First-principles data

r2SCAN run on NbPd2Ag (P4/mmm) finished: density of states at the Fermi level = 0.56 per eV per atom
r2SCAN run on monoclinic NbWSi4 (C2/m, #12) finished: interband part of Im ε(ω) at a photon energy of 3 eV = 18, interband part of Im ε(ω) at a photon energy of 5 eV = 23
r2SCAN run on orthorhombic Y2B4C (Immm, #71) finished: elastic shear modulus = 133 GPa, elastic modulus = 314 GPa, Poisson ratio = 0.18, calculated density = 4.75 g/cm3, bulk modulus −V(∂P/∂V) = 165 GPa, universal anisotropy index (5G_V/GR + KV/KR − 6) = 0.51
r2SCAN run on tetragonal YCuS2 (P-421m, #113) finished: hole eff. mass (ab plane) = 1.7 m₀, hole mass parallel to the c-axis = 0.92 m₀